Computed values

Formula  Space group  Method  Remark  Magnetization M [Bohr magnetons per atom]
Ge₉Si  #82  r²SCANh  -  0.0
Eu₂HoTaO₆  #14  r2SCAN  4f moments left out  0.0
ZnMo3Te4  P-1  r²SCANh  -  0.0
Cu2MgGeO4  C2/m  r2SCAN  -  0.0
BaNd₂MnSeS₄  #12  r2SCAN  4f moments left out  0.0
IrWO6  R-3  r²SCAN+U  -  0.0
Li2BeSiO4  Pc  r2SCAN  -  0.0
Mg₄MnO₅  #166  r²SCAN+U  -  0.0